DFT results

Ga3MnCa in I-4m2 / r2SCAN / net magnetic moment μ: 0.0 μ_B/atom
Fe2Ca2O5 in Fmmm / r²SCAN+U / net magnetic moment μ: 0.0 μ_B/atom
ZrInSr2S5 in Cmc2_1 / r2SCAN / net magnetic moment μ: 0.0 μ_B/atom
ReP2O7 in P-1 / r2SCAN / net magnetic moment μ: 0.0 μ_B/atom
AuCo2Zr6 in Immm / r2SCAN / net magnetic moment μ: 0.0 μ_B/atom
PtNi2Fe6 in C2/m / r2SCAN / net magnetic moment μ: 2.1 μ_B/atom
CuSr2O2IBr in I4mm / r²SCAN+U+rVV10 / net magnetic moment μ: 0.0 μ_B/atom
K3Ca2HfO6 in C2/m / r2SCAN / net magnetic moment μ: 0.1 μ_B/atom
PtNi3 in P4/mmm / r2SCAN / net magnetic moment μ: 0.7 μ_B/atom; vs observed: Ni0.75Pt0.25 (alloy): saturation moment per atom 0.44 μB
AlMn5Ta4 in P4/mmm / r2SCAN / net magnetic moment μ: 0.6 μ_B/atom
Zr2CoAg in P4/mmm / r2SCAN / net magnetic moment μ: 0.0 μ_B/atom
UCuCsS4 in P2_1/m / r²SCAN+rVV10 / net magnetic moment μ: 0.2 μ_B/atom